Computed values

- BaZrO3 in I4/mcm: DFT-PBE (remark: doubtful) reciprocal of the direction-averaged inverse hole effective mass 1.249 m0
- Sr2CaHf2O7 in I4mm, tetragonal: DFT (r2SCAN) reciprocal of the direction-averaged inverse hole effective mass 1.397 m0
- AgAuS in Fddd, orthorhombic: PBE+D3(BJ) (remark: doubtful: the gap is so narrow that the bands may be inverted) reciprocal of the direction-averaged inverse hole effective mass 0.758 m0
- AlB2N2P in Cm, monoclinic: DFT-PBEsol (remark: doubtful) reciprocal of the direction-averaged inverse hole effective mass 0.506 m0
- Ba2TiSnO6 in P4/mmm, tetragonal, -1% [001] uniaxial strain: DFT (r2SCAN) (remark: doubtful) reciprocal of the direction-averaged inverse hole effective mass 1.158 m0
- anhydrite (CaSO4), +1% (100) biaxial strain: optB88-vdW reciprocal of the direction-averaged inverse hole effective mass 3.140 m0, energy difference ΔE with respect to the unstrained lattice 1.442 meV/atom, mean in-plane stress σ∥ (positive = tensile) 1.744 GPa
- TiSiC2 in P3m1, trigonal, +1.5% (0001) biaxial strain: DFT (r2SCAN) reciprocal of the direction-averaged inverse hole effective mass 0.660 m0, energy difference ΔE with respect to the unstrained lattice 5.847 meV/atom, mean in-plane stress σ∥ (positive = tensile) 5.716 GPa
- ordered BaZr0.5Ti0.5O3 in Amm2, orthorhombic: rev-vdW-DF2 (remark: doubtful) reciprocal of the direction-averaged inverse hole effective mass 1.312 m0
- Y3Sc3InN7 in R3m, rhombohedral, +1.5% [0001] uniaxial strain: DFT-PBE (remark: doubtful) reciprocal of the direction-averaged inverse hole effective mass 0.426 m0
- Ge3HfO8 in Immm, orthorhombic, -1.5% [010] uniaxial strain: GLLB-SC reciprocal of the direction-averaged inverse hole effective mass 1.930 m0
- Sr2SbNbO6 in Pmm2: DFT-PBEsol (remark: doubtful) reciprocal of the direction-averaged inverse hole effective mass 0.800 m0
- Ba3ZrTi2O9 in Pmm2, orthorhombic, +1% [001] uniaxial strain: DFT-PBEsol (remark: doubtful) reciprocal of the direction-averaged inverse hole effective mass 1.309 m0
- ordered Ge0.5Si0.5O2 in C2, monoclinic, pressurized to 3 GPa: r2SCAN+D3(BJ) (remark: doubtful) reciprocal of the direction-averaged inverse hole effective mass 3.561 m0
- MgZnGe2O6 in R3: DFT-PBEsol reciprocal of the direction-averaged inverse hole effective mass 2.192 m0, arithmetic mean of the Voigt and Reuss shear moduli 80.63 GPa, aggregate Young's modulus Y (VRH) 210.1 GPa, elastic modulus C11 353.9 GPa, elastic modulus C12 147.0 GPa
- Sr2ZnS3 in Pnma, orthorhombic, -1.2% (001) biaxial strain: DFT-PBE reciprocal of the direction-averaged inverse hole effective mass 0.634 m0, energy difference ΔE with respect to the unstrained lattice 2.208 meV/atom, mean in-plane stress σ∥ (positive = tensile) -1.135 GPa
- Bi3AsO7 in P-1, triclinic, +1% (001) biaxial strain: DFT (LDA) (remark: doubtful) reciprocal of the direction-averaged inverse hole effective mass 1.892 m0